DFT results

transition-state theory on optB88-vdW//r2SCAN+rVV10 predicts that the reaction O-H* + Ru(cymene)(chd) → O-Ru(cymene)(chd·H)* (Ru(cymene)(chd) = (1,3-cyclohexadiene)(p-cymene)ruthenium) on a-HfO$_2$ slab with 6.7 surface OH per nm² (1.19 nm² cell, gas at 10 Pa) (remark: r2SCAN+rVV10 missed its lab check on sticking probabilities; a lower path may exist; one patch of a glass that a learned potential made) has an Arrhenius E$_a$ of the reaction from the adsorbed state at 250 °C of 1.03 eV, a log10 of the first-order rate constant for reaction of the adsorbed species, in s⁻¹, at 250 °C of 2.1, a common logarithm of the rate coefficient for the reverse process (per second) at 250 °C of 7.6 and a log10(forward TOF / s⁻¹) at 250 °C, without the back reaction of 1.7.

transition-state theory on rev-vdW-DF2//r2SCAN+rVV10 (no better than guessing on published processes) gives the initial uptake of methoxo(methyl)bis(methylcyclopentadienyl)hafnium after the inhibitor 3-hexyne (100 Pa; a full layer wherever it stays) on bare Cu(111) surface relative to amorphous HfO$_2$ with 6.7 OH nm⁻² (precursor at 10 Pa) (remark: this method missed its lab check on sticking probabilities; first steps on ideal surfaces, not a film's selectivity; one patch of a glass that a learned potential made; this approach missed its lab check on selectivity; uptake on Cu(111) is rough; uptake on HfO2 may be too low) a log10 of the ratio of the uptake rate on Cu(111) to that on HfO$_2$ at 250 °C of -24.2.